| Crystal | System | Functional | Remark | Total electron-impact ionization cross section at 100 eV [Å²] | Total electron-impact ionization cross section at 200 eV [Å²] | Total electron-impact ionization cross section at 500 eV [Å²] | Total electron-impact ionization cross section at 1000 eV [Å²] |
|---|---|---|---|---|---|---|---|
| gaseous CuF(NH2) | name: amidofluorocopper | binary-encounter-Bethe (BEB) theory on G0W0 levels//ωB97X-D3(BJ) | not checked against measurements | 7.30 | 6.85 | 4.77 | 3.13 |
| gaseous MnBr2 | name: manganese dibromide | binary-encounter-Bethe (BEB) theory on G0W0 levels//ωB97X-D3(BJ) | not checked against measurements | 11.3 | 8.83 | 5.20 | 3.17 |